DFT results

* Na2PdI2Br4 [I4/mmm]: DFT-r2SCAN formation energy -0.93 eV per atom
* TiSn2S6 [C2/m]: PBE+D3(BJ) formation energy -0.76 eV per atom